Computed values

- BaAlSi4O3N5 (space group Cmc21, orthorhombic): DFT (r2SCAN) wavenumber ν̃ of the most intense IR line 875 cm^-1, integrated molar absorption coefficient of the strongest IR band 2059 km/mol, total infrared intensity 13964 km/mol, highest polar LO phonon frequency 1193 cm^-1